{"formula": "the reaction Me-amd* + CH3OH* → HMe-amd* + CH3O* on Co(0001)", "case": "HMe-amd: N,N'-dimethylacetamidine, Me-amd: N,N'-dimethylacetamidinate", "xc": "optB88-vdW//rev-vdW-DF2", "remark": "the same calculation in rev-vdW-DF2 missed its lab check", "E_a relative to separately adsorbed reactants [eV]": 0.13}
{"formula": "Si–N bond cleavage by aqueous HF2⁻ in the silicon nitride cluster model Si(NH2)2(OH)-NHSiH3", "case": "4 further explicit waters, etchant at 1 mol/L, associative path", "xc": "PBE0-D3(BJ)/SMD//B3LYP-D4", "remark": "this method missed its lab check; probably overstates the barrier, as another protonated group would leave first; ωB97M-V's Si-N barriers are far below those from measured etch rates", "overall free-energy barrier ΔG‡ (25 °C, largest climb from the reactants or any earlier minimum) [kJ/mol]": 64.0, "log10 k (Eyring, per bond, k in s⁻¹, 25 °C, 1 M etchant)": 1.6}
{"formula": "hydroxylated monoclinic HfO2(-111) with 2.3×10¹⁴ cm⁻² terminal and 2.3×10¹⁴ cm⁻² bridging OH groups", "case": "reaction O-ZnEt* + H2O → O-Zn(OH)* + C2H6 (co-reactant's ligand exchange; following O-H* + ZnEt2 → O-ZnEt* + C2H6; the grafted Zn is bonded to one O and one OH of the surface), 1.31 nm² cell", "xc": "HSE06-D3(BJ)//r2SCAN+rVV10", "remark": "r2SCAN+rVV10 missed its lab check on barriers; a higher saddle may lie on the way", "activation barrier relative to the adsorbed state [eV]": 1.06, "ΔE‡ measured from the infinitely separated reactants [eV]": -0.23, "energy barrier of the reverse surface reaction, from adsorbed products [eV]": 1.28}
{"formula": "an As vacancy near the interface of pseudomorphic Al0.25Ga0.75As on GaAs(001)", "case": "7.8 Å into the Al0.25Ga0.75As from interface 2, at a site bonded to 1 Al + 3 Ga", "xc": "HISS", "remark": "one site in one model; a metastable level in HSE06; the same calculation in HSE06 missed its lab check", "+3/+2 CTL relative to the GaAs VBM [eV]": 0.19, "+1/0 CTL relative to the GaAs VBM [eV]": 0.94, "0/-1 CTL relative to the GaAs VBM [eV]": 0.93}
{"formula": "gaseous AlMe2(NC4H8)", "case": "name: dimethyl(pyrrolidino)aluminium", "xc": "binary-encounter-Bethe (BEB) theory on Hartree-Fock orbitals with an ωB97M-V threshold", "remark": "this method missed its lab check", "total electron ionization (EI) cross-section maximum [Å²]": 21.1}
{"formula": "first saddle point on the aqueous acid-hydrolysis path with H3O⁺ for Ge-O bond cleavage in the GeO model cluster Ge(OH)-OGeOH", "case": "3 further explicit waters, etchant at 1 mol/L, associative path; at this point: Ge-O forms", "xc": "ωB97M-V/SMD//B3LYP-D4", "Wiberg bond order (WBO) of the germanium–oxygen bond to the leaving group": 0.84, "partial charge on the central Ge from IAO population analysis [e]": 0.96, "IAO partial charge of the leaving oxygen atom [e]": -0.88, "Wiberg bond order of the Ge–O bond being formed": 0.04}
{"formula": "reaction 86/5 CuAl(s) + [Cu(Me-amd)]2(g) → 32/15 Cu9Al4(s) + 7/6 Al4C3(s) + 4 AlN(s) + 9/2 CH4(g)", "case": "Me-amd: N,N'-dimethylacetamidinate", "xc": "optB88-vdW//rev-vdW-DF2", "remark": "this method missed its lab check, putting depositions too far uphill", "electronic energy of reaction [eV]": -17.01, "free energy change of the reaction at 200 °C, 1 bar of each gas [eV]": -19.07, "free energy change of the reaction at 300 °C, 1 bar of each gas [eV]": -19.39, "free energy change of the reaction at 400 °C, 1 bar of each gas [eV]": -19.72}
{"formula": "migration of interstitial B along the Σ3 (111) symmetric tilt grain boundary about [1-10] in CsCl-structured NiAl", "xc": "r²SCAN", "remark": "not checked against measurements", "point-defect segregation energy from bulk NiAl (negative if exothermic) [eV]": -1.49}
{"formula": "α-cristobalite SiO2(101) slab bearing 4.9 single silanols (≡Si-OH) per square nanometer of surface", "case": "band of the Mo-H stretch of MoH bonded to two N and O (one mode per cell) at the reacting site after the step O-Mo(NMe2)3* → O-MoH(NMe2)2* + MeN=CH2 (earlier: Mo(NMe2)4 binds at O-H and loses NMe2 as HNMe2), 1.6 nm² cell", "xc": "GGA-PBEsol", "remark": "such values missed their lab check in r2SCAN+rVV10; the product may have lower forms", "vibrational frequency in the harmonic approximation [cm-1]": 1798}
{"formula": "WSe2", "sg": "#194", "case": "2H polytype, in shear on (10-10) along [-12-10], other stresses relaxed", "xc": "r2SCAN+rVV10", "d(W–Se) of the most stretched bond at shear strain γ = 0% [Å]": 2.531, "d(W–Se) of the most stretched bond at shear strain γ = 1.4% [Å]": 2.537, "d(W–Se) of the most stretched bond at shear strain γ = 3.5% [Å]": 2.545, "d(W–Se) of the most stretched bond at shear strain γ = 7% [Å]": 2.559, "d(W–Se) of the most stretched bond at shear strain γ = 10.5% [Å]": 2.573, "d(W–Se) of the most stretched bond at shear strain γ = 14% [Å]": 2.586}
{"formula": "heavily doped GaSb (F-43m) with 3.12% substitution of Ga by Sn ([Sn] = 5.5×10²⁰ cm⁻³)", "case": "periodic array of neutral dopants, at the undoped r2SCAN+rVV10 lattice, no spin-orbit coupling", "xc": "LAK on r2SCAN geometries", "remark": "not checked against measurements", "L-valley energy relative to the conduction band minimum in the undoped host [eV]": 0.126, "doping shift ΔE_L − ΔE_c of the CB valley at L relative to the band edge [eV]": -0.011, "Δ-valley energy at 0.81 Γ–X relative to the CBM (undoped) [eV]": 0.455, "change from undoped to doped in the band-edge-referenced energy of the conduction valley 0.81 of the way from the zone centre to X [eV]": -0.007}
{"formula": "monoclinic ZrO2", "sg": "#14", "case": "substitutional Pt impurity at the Zr site, charge +2, spin 1, about C1 symmetry, nucleus: Pt with 6 O at 1.93 to 1.98 Å, part of the defect, 1.96 Å from the atom with the most spin", "xc": "r2SCAN on HSE06 geometries", "remark": "transition-metal guests' couplings missed their lab check; a lower, rearranged state exists; much of the isotropic part may be the PAW potential's error; the orbital term is left out, and may be large; in a test radical the isotropic part was over 25% off the all-electron value", "isotropic ¹⁹⁵Pt hyperfine coupling constant A_iso [MHz]": -416}
{"formula": "3C-SiC", "sg": "F-43m", "case": "Pt on Si's site, 3C polytype, charge -1, spin 3/2, about Td symmetry, nucleus: Pt with 4 C at 2.07 Å, part of the defect and with the most spin", "xc": "HSE", "remark": "transition-metal guests' couplings missed their lab check; the orbital term is left out, and may be large", "axial hyperfine parameter b for platinum-195 (defined by A∥ = a + 2b) [MHz]": 0.00}
{"formula": "gaseous PtMe2(cod)", "case": "name: (1,5-cyclooctadiene)dimethylplatinum", "xc": "binary-encounter-Bethe (BEB) theory on G0W0 levels//ωB97X-D3(BJ)", "remark": "not checked against measurements", "total electron impact ionisation cross-section at 8 eV [Å²]": 0.0163, "total electron impact ionisation cross-section at 10 eV [Å²]": 1.05, "total electron impact ionisation cross-section at 12 eV [Å²]": 2.87, "total electron impact ionisation cross-section at 15 eV [Å²]": 7.30, "total electron impact ionisation cross-section at 20 eV [Å²]": 15.4, "total electron impact ionisation cross-section at 30 eV [Å²]": 26.7}
{"formula": "sinoite (Si2N2O)", "case": "substitutional F impurity at the O site adjacent to a substitutional B impurity at the Si site, charge -1, spin 1/2, about C1 symmetry, nucleus: Si with 1 O at 1.63 Å and 3 N at 1.69 to 1.75 Å, 3.26 Å from the atom with the most spin", "xc": "PBEsol on HSE06 geometries", "remark": "this charge is never the stable one", "Voronoi atomic spin population ρ [electrons]": 0.025}
{"formula": "one N2 molecule on suspended single-layer hexagonal BN containing a triangular four-atom vacancy, one N and its three neighbours removed, with 6 edge atoms each passivated by a single H", "xc": "transition-state theory on RPBE-D3(0) on r2SCAN+rVV10 geometries", "remark": "not checked against measurements; rough, by a factor of ten or more; no tunnelling", "log10 k (through-sheet barrier-crossing rate k in s⁻¹ per opening, from gas at 1 bar, 25 °C)": -18.3, "log10 k (through-sheet barrier-crossing rate k in s⁻¹ per opening, from gas at 1 bar, 400 °C)": -5.2}
{"formula": "an extra Sn atom in amorphous Ta3N5", "case": "mean over cells' lowest sites", "xc": "r²SCAN", "remark": "not checked against measurements; a learned potential made the glass", "(4+/2+) transition level above the valence band [eV]": 1.12}
{"formula": "H-passivated Si0.5Ge0.5(100)-2×1 surface with one H atom per dimer atom", "case": "band of the symmetric C-H stretch of CH3 bonded to N (2 modes per cell) at the reacting site after the step Si-H* + Hf(NEtMe)4 → Si-Hf(NEtMe)3* + HNEtMe, 1.2 nm² cell", "xc": "r2SCAN+rVV10", "remark": "one random arrangement of the alloy; the product may have lower forms", "harmonic vibrational frequency (intensity-weighted average) [cm-1]": 2926, "Morse-corrected vibrational frequency [cm-1]": 2790, "harmonic frequency ω of the deuterated analog (D for H) [cm-1]": 2100}
{"formula": "ordered In0.5Al0.5P", "sg": "#115", "case": "substitutional Pt impurity at the In site, with the pure elements as reservoirs", "xc": "HSE", "remark": "a hybrid suits this metal reservoir poorly; not checked against measurements", "defect formation energy E^f for a mid-gap Fermi level [eV]": 1.48, "most stable charge state with the Fermi level at midgap [e]": -1, "formation energy (charge +1, Fermi level at VBM) [eV]": 1.10, "formation energy (charge 0, Fermi level at VBM) [eV]": 1.56, "formation energy (charge -1, Fermi level at VBM) [eV]": 2.62, "formation energy (charge -2, Fermi level at VBM) [eV]": 4.27}
{"formula": "InAlP2 (P-4m2) with C on 6.25% of the P sites (1.4×10²¹ cm⁻³)", "case": "ordered alloy, periodic array of neutral dopants, at the undoped r2SCAN lattice", "xc": "r²SCAN", "remark": "the same calculation in HSE06 missed its lab check", "SOC correction to m*_opt for the undoped host with rigid bands filled to the same hole density [%]": 4}
{"formula": "amorphous phase of In-Ga-Zn-O with 2:1:1 cation stoichiometry", "case": "Ga atom (bonded to 4 O; 3.23 Å from the defect) at interstitial H (charge +1; as a hydroxyl; nearest metals Zn at 2.5 Å, In at 2.5 Å, Ga at 2.7 Å, In at 2.7 Å and In at 2.9 Å)", "xc": "r²SCAN", "remark": "such values missed their lab check; a learned potential made the glass; includes a lasting rearrangement of the glass", "⁷¹Ga quadrupolar coupling constant C_Q [MHz]": 18.9, "EFG tensor asymmetry": 0.73}
{"formula": "W monomer on Cu(111) with a quarter of the first-layer atoms replaced by Zr", "xc": "GGA-PBEsol", "remark": "the same calculation in r2SCAN+rVV10 missed its lab check on metal adatoms; the adatom is metastable, as it's lower once it enters or rearranges the surface; the added element's arrangement is assumed", "E_ads (vs. isolated atom, negative = bound) [eV]": -5.071}
{"formula": "Mo substituting for Ru at the Σ3 (111)[1-10] symmetric tilt grain boundary in CsCl-type RuAl", "case": "one solute atom per 0.62 nm²", "xc": "RPBE", "remark": "not checked against measurements", "energy change on moving the solute from a substitutional site in bulk RuAl to the most stable segregation site [eV]": -0.75}
{"formula": "individual tungsten adatom on a two-monolayer pseudomorphic platinum film on Ru(0001)", "xc": "RPBE", "remark": "not checked against measurements; the adatom is metastable, as it's lower once it enters or rearranges the surface; the added element's arrangement is assumed", "hopping diffusion barrier E_hop along the lowest-barrier direction [eV]": 0.138}
{"formula": "Σ97 (5 5 12)[1-10] symmetric tilt grain boundary in bcc Ta", "xc": "PBEsol + Landauer transport", "remark": "the same calculation in r2SCAN missed its lab check; may depend on the cell's size", "AR [fΩ m²]": 0.614, "average reflection probability R [%]": 52.2, "specific Landauer conductance (per unit area) [×10¹⁵ S/m²]": 0.8503}
{"formula": "reaction Hf(NH2)Cp2Cl* + H* → Hf(NH2)Cp2* + HCl* on Hf/N-terminated HfN(100)", "xc": "harmonic transition-state theory on optB88-vdW//rev-vdW-DF2", "remark": "the same calculation in rev-vdW-DF2 missed its lab check on barriers; the path may rise further; the barrier may be far too high, as the path may not begin at the reactant's lowest pose; only an estimate, as no saddle converged; a reactant or product has no intact minimum", "common logarithm of the rate constant of the forward reaction in s⁻¹ per site, at 200 °C and unit coverages": -30.0, "common logarithm of the rate constant of the forward reaction in s⁻¹ per site, at 300 °C and unit coverages": -22.4, "common logarithm of the rate constant of the forward reaction in s⁻¹ per site, at 400 °C and unit coverages": -17.0}
{"formula": "the aqueous oxidation of the Ge-Si bond of Ge(SiH3)3-SiH3 (a cluster model of SiGe) by H2O2 with F⁻", "case": "3 further explicit waters, etchant at 1 mol/L, its parts already together, multistep oxidation", "xc": "r2SCAN-D4/SMD//B3LYP-D4", "remark": "this method missed its lab check", "Gibbs free energy of the reactant complex relative to the separated reactants at 25 °C [kJ/mol]": 22.1, "relative Gibbs energy of TS1 (Si-F formation, 25 °C, separated reactants taken as zero) [kJ/mol]": 55.1, "ΔG of the pre-cleavage intermediate measured from the separated reactants at 25 °C [kJ/mol]": 31.3, "Gibbs energy of the second transition state relative to the separated reactants (Ge-O forms, Si-O forms, Ge-Si breaks and O-O breaks, 25 °C) [kJ/mol]": 58.0, "free energy of the product complex with respect to the isolated reactants at 25 °C [kJ/mol]": -359.8}
{"formula": "Zn2SiO4 in non-crystalline form", "case": "reaction Si-O + H2 → Si-H + H-O of one molecule with one Si-O bond, at one 1.62 Å bond picked for a low transition state, with the attacked Si bonded to 4 O, and the leaving O to 1 Si and 2 Zn at angles of 120° and 141° to the bond, with the molecule beside it, before it reacts", "xc": "r2SCAN+rVV10", "remark": "a learned potential made the glass", "net Bader charge of the silicon atom under attack [e]": 3.24, "Bader charge of the leaving oxygen [e]": -1.49, "q_Bader(attacking H of the molecule) [e]": -0.01, "AIM charge on the hydrogen atom being transferred [e]": 0.01}
{"formula": "an extra Rh atom in amorphous Zn2SiO4", "case": "charge +2, Fermi level at mid-gap, mean over cells' lowest sites", "xc": "r2SCAN+rVV10 on r2SCAN geometries", "remark": "not checked against measurements; a learned potential made the glass", "insertion energy relative to bulk Rh [eV]": 1.93, "solution energy with a gas-phase Rh atom as reference [eV]": -3.86}
{"formula": "the aqueous conversion of [WOF(OH)3]⁻ (distorted trigonal bipyramidal, doublet) to [WOF(OH)3(H2O)]⁻ (octahedral, doublet)", "case": "balanced by liquid water", "xc": "ωB97M-V/SMD//B3LYP-D4 with no outer waters", "remark": "not checked against measurements", "ΔG° at 25 °C [kJ/mol]": 7.0}
{"formula": "wurtzite Al0.67Sc0.33N(0001) film sandwiched between two Mo(110) electrodes under short-circuit boundary conditions", "case": "8 cation planes thick, ordered alloy with zigzag chains of the rarer cation, bcc Mo strained to fit the film, single domain, with 1/3 F added for each outermost cation at its top interface", "xc": "LDA on r2SCAN+rVV10 geometries", "remark": "not checked against measurements; an interface reacted; such voltages were far off in lab checks, mostly with the wrong sign", "built-in bias V_bi (TE minus BE electron barrier, D = 0) [V]": 0.02}
{"formula": "reaction MoO2(acac)2* → MoO2(CH3C(O)CC(CH3)O)(acac)* + H* on Mo(110) precovered with 14.3 Zn per nm²", "case": "1.75 nm² cell, acac: acetylacetonate", "xc": "harmonic transition-state theory on RPBE//rev-vdW-DF2", "remark": "may be too fast, as any rise to the separated fragments isn't counted", "base-10 logarithm of the reactive sticking coefficient at 300 °C": -26.5}